formula, case, method, remark, result
amorphous InGaZnO4 (cooled at 3 K/ps), "O atom (bonded to 2 In and 1 Ga; 3.55 Å from the defect) at interstitial H (charge -1; as a hydroxyl; nearest metals Ga at 2.4 Å, Zn at 2.5 Å, Zn at 2.9 Å, Zn at 2.9 Å and Ga at 3.1 Å)", LAK on r²SCAN geometries, "such values missed their lab check; a learned potential made the glass; metals trap two of the electrons, and in HSE06 such forms are almost never as stable as charge +1", quadrupole coupling C_Q of ¹⁷O 4.01 MHz
single gas-phase pair of neutral Sr and Xe atoms, "lowest electronic state found, spin-unrestricted", scalar-relativistic r²SCAN, -, net number of unpaired spins (0.8 Å apart) 0.00; net number of unpaired spins (0.9 Å apart) 0.00; net number of unpaired spins (1 Å apart) 0.00; net number of unpaired spins (1.1 Å apart) 0.00; net number of unpaired spins (1.2 Å apart) 2; net number of unpaired spins (1.5 Å apart) 2
a free-standing (001) film of 6 cation layers cut from tetragonal (P42/nmc) HfO2, "indexed on a 3.6 × 3.6 × 5.2 Å cell, with 3 H2O taken up on each face per 25 Å² cell", r²SCAN+rVV10, "not checked against measurements; the film left that phase as it relaxed, and what it became depends on the search; some molecules are loosely bound and turn easily; sensitive to the arrangement of H", change from the bulk in the spacing between cation layers 1 and 2 (counted from the face with the higher vacuum level) 3.5 %; change from the bulk in the spacing between cation layers 2 and 3 (counted from the face with the higher vacuum level) 2.9 %; change from the bulk in the spacing between cation layers 3 and 4 (counted from the face with the higher vacuum level) 2.9 %; change from the bulk in the spacing between cation layers 4 and 5 (counted from the face with the higher vacuum level) 2.9 %; change from the bulk in the spacing between cation layers 5 and 6 (counted from the face with the higher vacuum level) 3.4 %
HCl on alpha-cristobalite SiO2(101) bearing 4.9 surface Si-CH3 groups per nm², "coverage 0.61 per nm², intact", r²SCAN+rVV10, -, "shortest hydrogen bond (Cl-H···O, from the adsorbate's H to the acceptor) 1.86 Å; largest change in Cl-H bond length on adsorption 0.026 Å"
"W native oxide, modeled as a-WO3 with 4.1 OH/nm²", "MoCl5 adsorbed on a full inhibitor layer of (dimethylamino)trimethylsilane (bound by SiMe3(NMe2) + H* → SiC3H9* + C2H7N; 2.7 per nm²), less one molecule per cell,, 1.46 nm² cell", optB88-vdW//r²SCAN+rVV10, not checked against measurements; one patch of a glass that a learned potential made, molecular adsorption energy (negative if bound) -0.99 eV
Rh(CH2CHCH2)2 adsorbed on Rh(111), -, rev-vdW-DF2, -, shortest bond from adsorbate Rh to surface Rh 2.44 Å; shortest bond from adsorbate C to surface Rh 2.10 Å; longest Rh-C bond length within the adsorbate 2.20 Å; longest C-C bond length within the adsorbate 1.47 Å
gaseous WI2, -, PBE0-D3(BJ), -, W-I distance (centre to ligand) 2.595 Å; intrinsic atomic orbital charge on the central W 0.59 e; Bader charge on the central W 0.89 e
gas-phase reaction Al(CH3CH(CH2)CH3)2Cl → Al(CH3CH(CH2)CH3)2 + Cl, -, optB88-vdW//PBE0-D3(BJ), not checked against measurements, reaction enthalpy at 298 K 495.0 kJ/mol